DFT results

Compound, Symmetry, Case, Theory, Remark, Strain normal to the (001) plane [%]
kesterite-type Cu2GeTe4Zn, -, -1% biaxial strain parallel to (001), r²SCAN, -, 1.098
Sc2GaN3, I4/mmm, +2% biaxial strain in the (001) plane, HSE06, -, -1.479
AlGaN2, "P4/nmm, no. 129", +1.6% biaxial strain parallel to (001), r²SCAN, -, -1.381
NiSn4, "I4/mmm, no. 139", -2.4% biaxial strain parallel to (001), r²SCAN, -, 0.944
Al2BP2As, I-4m2, -2.4% biaxial strain in the (001) plane, r²SCAN, -, 1.623
Fe2GeSiY, "I4mm, no. 107", +0.75% biaxial strain parallel to (001), PBEsol, -, -0.830
Ag3I4Li, "I-42m, no. 121", +1% biaxial strain parallel to (001), r²SCAN, -, -1.611
MnNa2S4Sn, "I-4, no. 82", +3% biaxial strain parallel to (001), HSE06, -, -6.270
As4GaIn4Sb, "I-4m2, no. 119", -0.75% biaxial strain parallel to (001), r²SCAN, -, 0.784
Co2GaY3, "P4/mmm, no. 123", -1.5% biaxial strain parallel to (001), r²SCAN, -, 1.063
ScInAl2N4, P-4m2, +0.8% biaxial strain in the (001) plane, r²SCAN, -, -1.027
Al2GaN3, "I4/mmm, no. 139", +0.8% biaxial strain parallel to (001), r²SCAN, -, -0.672
CsLiMnTe2, "I-4m2, no. 119", -0.8% biaxial strain parallel to (001), HSE06, not the ground state, 0.625
BaCuO2SeSr, "I4/mmm, no. 139", +1.5% biaxial strain parallel to (001), r²SCAN, -, -0.767
AlBeGaSe4, "I-4, no. 82", +0.8% biaxial strain parallel to (001), HSE06, -, -0.736
YScV2O8, I-4, -0.75% biaxial strain in the (001) plane, r²SCAN, -, 0.724
chalcopyrite P2SnZn, "I-42d, no. 122", -1% biaxial strain parallel to (001), PBEsol, -, 0.983
AsSiTe2Zr2, "P-4m2, no. 115", +1.5% biaxial strain parallel to (001), r2SCAN+D3(BJ), -, -1.639
Ga2InP3, "I-4m2, no. 119", -2.4% biaxial strain parallel to (001), r²SCAN, -, 2.149
Si4Ta3Te4Zr, "I4mm, no. 107", -1.2% biaxial strain parallel to (001), r2SCAN+D3(BJ), -, 0.892
scheelite-type GeO4Zr, -, +0.75% biaxial strain parallel to (001), HSE06, -, -0.642
CuGe2PdSc, "I-4m2, no. 119", -2.4% biaxial strain parallel to (001), r²SCAN, -, 2.363
CFe2Ga2Y, "P4/mmm, no. 123", +3% biaxial strain parallel to (001), r²SCAN, -, -1.897
CsFH2Sr, "P4/mmm, no. 123", +2% biaxial strain parallel to (001), r²SCAN, -, -0.513